Computed values

* reaction Mo(N(CH3)2)2* + O* → Mo(CH3NCH2)(N(CH3)2)* + OH* on Mo(321): harmonic transition-state theory on rev-vdW-DF2 (remark: this method missed its lab check on barriers) log10 of the forward rate constant in site⁻¹ s⁻¹ at 200 °C and unit coverages 1.5, log10 of the forward rate constant in site⁻¹ s⁻¹ at 300 °C and unit coverages 3.4, log10 of the forward rate constant in site⁻¹ s⁻¹ at 400 °C and unit coverages 4.8, log10 of the reverse rate constant in s⁻¹ at 300 °C, per site at unit coverages 2.5
* organosilicate glass (SiCOH) with two methyl groups to three Si (modelled as Si27C18O45H54), reaction Si-CH3 + H2 → Si-H + CH4 of one molecule with one Si-CH3 bond, at one 1.84 Å bond picked as typical, with the attacked Si bonded to 3 O and 1 C, and the leaving C to 3 H and 1 Si at angles of 110°, 110° and 111° to the bond, with the molecule beside it, before it reacts: r2SCAN+rVV10 (remark: the glass is a bond-switching model) Si–C distance (attacked atom to leaving atom) 1.84 Å, distance from the molecule-derived attacking H to the attacked Si site 4.36 Å, d(H_attacking–H_transferred) 0.75 Å, C···H distance (leaving atom to transferred atom) 4.25 Å
* β-Si3N4 (space group P63/m), Mg on Si's site, charge 0, spin 1, about Cs symmetry, nucleus: N with 2 Si at 1.73 to 1.74 Å and 1 Mg at 1.98 Å, with the most spin: hybrid DFT (HSE06) isotropic ¹⁴N hfcc 11.7 MHz, ¹⁴N dipolar HFCC A_dip (A∥ = A_iso + 2A_dip) 17.7 MHz, e²Qq/h (¹⁴N) 4.85 MHz, electric field gradient asymmetry parameter 0.70, net unpaired spin inside the atomic Voronoi polyhedron 0.732 electrons, net s-electron spin within the atom's projector augmented-wave sphere 0.018 electrons
* clean α-Al2O3(0001) slab, Hf atom (in C9H24HfN3; bonded to 3 N, and to 3 O of the surface) of the adsorbed product of the step Hf(NEtMe)4 → Hf(NEtMe)3* + NEtMe*, coverage 0.73 × 10¹⁴ cm⁻²: PBEsol ΔSCF on r2SCAN+rVV10 geometries (remark: its lab check passed, but had no case like this; its calibration, in a metal, may not carry over; the product may have lower forms; less sure, as electrons probably drifted into a level that the hole pulls down; less sure for a transition metal in a compound) Hf 4f7/2 BE (vs. E_vac of the adsorbate-free surface, one-point calibration to experiment) 21.33 eV
* N2H4 adsorbed on Ir(211): optB88-vdW//rev-vdW-DF2 (remark: the same calculation in rev-vdW-DF2 missed its lab check on binding energies) Gibbs free energy change on adsorption (harmonic) at 200 °C and 10 Pa -0.72 eV, Gibbs free energy change on adsorption (harmonic) at 300 °C and 10 Pa -0.46 eV, Gibbs free energy change on adsorption (harmonic) at 400 °C and 10 Pa -0.21 eV
* amorphous InGaZnO_x (In/Ga/Zn molar ratio 1/1/2), O atom (bonded to 2 Ga and 2 Zn; 3.05 Å from the defect) at an O vacancy holding one H (charge +1; as H on metal; the missing O was bonded to 1 In and 2 Zn; nearest metals Zn at 1.8 Å, In at 2.0 Å, Zn at 2.8 Å, Zn at 2.9 Å and Zn at 3.0 Å): HSE06 on r2SCAN geometries (remark: such values missed their lab check; a learned potential made the glass) nuclear quadrupole coupling constant C_Q of ¹⁷O 3.04 MHz
* α-quartz SiO2(0001) with 9.7 geminal silanols per nm², etch step (*O)2SiF2 + CF4(g) → (*O)SiF3 + *OCF3 (CF4 breaking the Si-O back bond), 1.44 nm² cell: HSE06-D3(BJ)//r2SCAN+rVV10 with a ωB97M-V cluster correction (remark: r2SCAN+rVV10 missed its lab check on barriers; a lower path may exist) energy barrier from the adsorbed reactants to the transition state 4.55 eV, relative TS energy (separated reactants = 0) 4.42 eV, activation energy of the reverse reaction 2.42 eV, effective activation energy Ea,eff (greatest rise from any state to any later state) 4.55 eV
* gas-phase reaction SiHMe(OEt)2 + NH3 → SiHMe(NH2)(OEt) + EtOH: ωB97M-V//PBE0-D3(BJ) (remark: not checked against measurements; the barrier from the reactants' complex may be much higher) enthalpy of activation, ΔH‡, at T = 298 K for a single step, with separated reactants as the zero of enthalpy 113.4 kJ mol⁻¹, ΔG‡ (298 K, 1 bar), one step, relative to separated reactants 162 kJ mol⁻¹, ΔG‡ (500 K, 1 bar), one step, relative to separated reactants 196 kJ mol⁻¹, ΔG‡ (700 K, 1 bar), one step, relative to separated reactants 229 kJ mol⁻¹
* the gas-phase ion-pair formation e⁻ + Y(OMe)2 → Y(OMe)⁺ + OCH3⁻ + e⁻: PBE0-D3(BJ)//ωB97X-D3(BJ) (remark: not checked against measurements) thermodynamic threshold (T = 0 K) 8.87 eV
* decomposition of surface-bound cyclo[C(C(CH3)2)CHCHC(CH3)(O)CHCH] to adsorbed cyclo[C(C(CH2)(CH3))CHCHC(CH3)(O)CHCH] and adsorbed H over Ru(10-11): optB88-vdW//rev-vdW-DF2 (remark: not checked against measurements) ΔEr (each adsorbed species calculated separately) -0.44 eV
* gaseous S2F2⁺, doublet, cation of: disulfur difluoride: ωB97X-D3(BJ) sulfur–fluorine bond length 1.557 Å, S–S distance 1.958 Å
* amorphous Al2O3 on amorphous InGaZn4O7, added Al atom (bonded to 5 O at 1.78 to 2.03 Å; 2.3 Å into the amorphous InGaZn4O7 from the interface) at Al on Zn's site with added H (charge +2; 2.2 Å into the amorphous InGaZn4O7 from the interface) in a stack: hybrid DFT (HSE06) (remark: one small model of the interface; includes a wider rearrangement of the stack) ground-state intrinsic atomic orbital charge q_IAO of Al 1.15 e
* CH3Cl adsorbed on Si-terminated NiSi2(111): optB88-vdW//rev-vdW-DF2 (remark: the same calculation in rev-vdW-DF2 missed its lab check on binding energies) Gibbs free energy change on adsorption (harmonic) at 200 °C and 10 Pa 0.70 eV, Gibbs free energy change on adsorption (harmonic) at 300 °C and 10 Pa 0.89 eV, Gibbs free energy change on adsorption (harmonic) at 400 °C and 10 Pa 1.08 eV
* a-InGaZnO4 (low density, 5.24 g/cc), O atom (bonded to 1 In, 1 Ga and 1 Zn; 3.07 Å from the defect) at an O vacancy holding two H (charge 0; as two H on metals; the missing O was bonded to 2 In and 2 Zn; nearest metals In at 1.9 Å, In at 2.2 Å, Zn at 2.3 Å, Zn at 2.3 Å and Ga at 3.4 Å): HSE06 on r2SCAN geometries (remark: such values missed their lab check; a learned potential made the glass) nuclear quadrupole coupling constant C_Q of ¹⁷O -4.84 MHz
* α-As2Se3, interstitial sodium (Na_i): r2SCAN+rVV10 (remark: this charge state isn't settled) Bader charge on Na for defect charge state q = -1 0.83 e
* CH2CO adsorbed on the Pt(111) surface: detailed balance with unit sticking on optB88-vdW//rev-vdW-DF2 (remark: the same calculation in rev-vdW-DF2 missed its lab check on binding energies) log10 of the rate constant for desorption in s⁻¹ at 200 °C -1.2, log10 of the rate constant for desorption in s⁻¹ at 300 °C 2.0, log10 of the rate constant for desorption in s⁻¹ at 400 °C 4.2
* freestanding (001)-oriented HfO2 thin film 6 cation layers thick, cut from the ferroelectric orthorhombic Pca2_1 phase, c as the polar axis, each termination takes up 1 NH3 per cell of area 26 Å², terminations named for their as-cleaved polarity: LDA on r2SCAN+rVV10 geometries (remark: not checked against measurements; the film left that phase as it relaxed, and what it became depends on the search) surface excess energy per unit area relative to the parent crystal and gaseous NH3 at 0 K, averaged over both sides 0.769 J/m^2, E_rel w.r.t. monoclinic P21/c bulk and NH3(g) at 0 K 258.1 meV per cation
* N on O's site near the interface of amorphous HfO2 on amorphous InGaZn4O7, 0.5 Å into the amorphous InGaZn4O7 from interface 1: TASK (remark: one site in one model; the glass itself may hold the carrier; the same calculation in HSE06 missed its lab check) thermodynamic charge-state transition energy (+1/-1) measured from the valence band top of amorphous InGaZn4O7 0.73 eV
* diffusion of the interstitial H along the Σ5 (310)[001] symmetric tilt grain boundary in CsCl-type IrAl: DFT-PBEsol (remark: not checked against measurements) ΔE_seg (reference: same defect in bulk IrAl, negative = segregation favored) -1.53 eV
* amorphous InGaZnO_x (In/Ga/Zn molar ratio 4/2/3), Zn atom (bonded to 4 O; 3.64 Å from the defect) at an O vacancy (charge 0; the missing O was bonded to 2 In and 2 Ga; nearest metals Ga at 1.5 Å, Ga at 1.9 Å, In at 2.4 Å, In at 2.5 Å and Zn at 3.5 Å): HSE06 on r2SCAN geometries (remark: such values missed their lab check; a learned potential made the glass; it may ionize in a larger cell) ⁶⁷Zn NMR quadrupolar coupling parameter C_Q -24.9 MHz
* bare NiSi(010), in the setting Pnma, whose b is the shortest axis, surface Si atom (bonded to 4 Ni and Si, and to C of the adsorbate; 0.2 Å above the adsorbate-free surface's top heavy atom) beside reacted Pt(MeCp)Me3 (split into C8H13Pt (on Si) and CH3 (on Si)), coverage 0.89 per nm²: RPBE ΔSCF on r2SCAN+rVV10 geometries (remark: its lab check passed, but had no case like this; the thin slab distorts; the surface is metastable, as it has a lower form; other products may be lower) binding energy Eb of the silicon 2p3/2 level with respect to the Fermi energy after calibration to one experimental line 99.34 eV, ΔEB(Si 2p3/2) relative to the substrate line -0.34 eV
* m-ZrO2 (011) slab in vacuum (P21/c, 8 cation layers), surface oxygen replaced by chlorine (2 Cl per O), 1 O exchanged per side per 38 Å²: r2SCAN+rVV10 (remark: not checked against measurements; the k-mesh can miss a band edge) bulk-referenced electron affinity (average of the two surfaces) 4.60 eV
* Cl at an interstitial site in amorphous In-Ga-Zn oxide (In:Ga:Zn = 5:1:3 at. ratio), EF at the CBM, referenced to ½Cl2: DFT (r2SCAN) (remark: a learned potential made the glass; not checked against measurements) formation energy standard deviation among defect sites, charge -1 0.40 eV
* the gas-phase dissociative electron attachment e⁻ + SnH3(NCO) → SnH2(NCO) + H⁻: PBE0-D3(BJ)//ωB97X-D3(BJ) (remark: not checked against measurements) thermodynamic threshold (T = 0 K) 2.44 eV